First-principles data

FeNiSi2 in P21, no. 4, element: Ni; r2SCAN, harmonic; RMS displacement of Ni along one axis at 298 K (r2SCAN) 0.064 Å
MoNiB2 in Pnma, no. 62, element: Ni; r2SCAN, harmonic; RMS displacement of Ni along one axis at 298 K (r2SCAN) 0.056 Å